Computed values

[r2SCAN and HSE06] YCu3(OH)6Cl3 in P-3m1: εs = 13.6
[r2SCAN and r2SCAN+rVV10] CaIn2Se4 in Cccm: εs = 13.7
[r2SCAN and r2SCAN+rVV10] Sr3Si2As4 in C2/c: εs = 14.4
[r2SCAN meta-GGA] MgIn2F8 in C2/m: εs = 6.8
[r2SCAN meta-GGA] double perovskite Sr2CaUO6: εs = 13.9
[r2SCAN meta-GGA] strontium selenite in P21/c: εs = 8.1
[r2SCAN meta-GGA] Sr6Bi2O11 in P1: εs = 12.9
[r2SCAN meta-GGA] Hg2Sb2O7 in Fd-3m: εs = 14.0
[r2SCAN meta-GGA] CaSc2HfO6 in R3: εs = 16.7
[r2SCAN meta-GGA] aluminium tantalate in Pnc2: εs = 20.4
[r2SCAN+U and HSE06] Ba2FeF6 in Cmce: εs = 8.6
[r2SCAN meta-GGA] BaCu2O2 in I41/amd: εs = 14.7
[r2SCAN and HSE06] RuO(SO4) in C2/c: εs = 22.1
[r2SCAN meta-GGA] Y3CuSiSe7 in P63: εs = 16.4
[r2SCAN and r2SCAN+rVV10] ZnBeTe2 in Pmc21: εs = 9.1
[r2SCAN meta-GGA] BaB2S3O13 in Pnma: εs = 5.6